Computed values

Calculations on the (111) surface of BiLuTe₃ (Fddd) with r2SCAN yield an ionization energy of 5.58 eV.
Calculations on monoclinic BaBiO3 (C2/m) (temperature: 900, bands: hse06, carriers: holes, doping: 19) with r2SCAN's bands fitted to HSE06's (with spin-orbit coupling) yield a band gap of the bands used, in HSE06 with spin-orbit coupling of 0.59 eV.
With r2SCAN+rVV10, we obtain for SnLaS (P4/nmm) a shear modulus of 40 GPa and a Young's modulus of 102 GPa.
With r2SCAN, we obtain for SrTcO3 (Pm-3m) a shear modulus of 96 GPa and a Young's modulus of 246 GPa.
Calculations on Pb₂S₃ (C2/m) with optB86b-vdW yield an energy of formation of -0.36 eV/atom.
Calculations on Bi₇TaH₂ (P3̄) with r2SCAN yield a density of 9.68 g/cm³, an energy above competing phases of 132 meV/atom, a cohesive energy of 2.78 eV/atom and a states at Fermi level of 0.21 per eV per atom.
With Boltzmann equation in r2SCAN, we obtain for Mg₂YKSe₄ (P3̄m1) (temperature: 300) a mean lattice thermal conductivity at 300 K by the Boltzmann equation in r2SCAN of 6.50 W/(m K), a lattice thermal conductivity in r2SCAN at 300 K in the worst direction of 2.51 W/(m K), a ratio of the lattice thermal conductivity in r2SCAN at 300 K in the best direction to that in the worst of 3.4, a mean width of the phonons, as a share of their frequency, in r2SCAN at 300 K of 1.1 % and a share of the lattice thermal conductivity that is tunnelling between modes at 300 K by the Boltzmann equation in r2SCAN of 2.00 %.
Calculations on Ca2LaN2 (R-3m) with vdW-DF-cx yield a volume of 21.7 Å³/atom.
Calculations on anti-ThCr2Si2-type BiGd₂O₂ with r2SCAN yield a volume of 20.8 Å³/atom.
With r2SCAN, we obtain for the (212) surface of Ga₂InMg (P4/mmm) (remark: perhaps lowered by a distortion) a surface energy of 0.50 J/m2.
Calculations on the (010) surface of alpha-Y₂Si₂O₇ with r2SCAN yield a surface energy of 0.97 J/m2.
With r2SCAN, we obtain for the (201̄) surface of AlZnNOF₆ (C2/m) (remark: may be polar) a surface energy of 0.90 J/m2.